Computed values

Q: What does optB88-vdW on rev-vdW-DF2 geometries give for an ordered monolayer of the thiol C12H26S (R-SH → RS* + ½ H2, R = dodecyl) on pristine Cu(111) (5.21 molecules per square nanometre, with 2 in the computational cell) (remark: not checked against measurements; noisy by about 0.05 eV)?
A: The bare-surface work function Φ_0 is 5.09 eV.